First-principles data

Formula; Space group; Method; Formation energy [eV per atom]
BaTa8C8; P-42m; DFT-r2SCAN; -0.49
SnGe2; I41/amd; DFT-r2SCAN; 0.05
Ti4Au6N3; P4/mmm; DFT-r2SCAN; -0.88
Ba7CoV6O21Cl4; Cmcm; r2SCAN+U; -2.83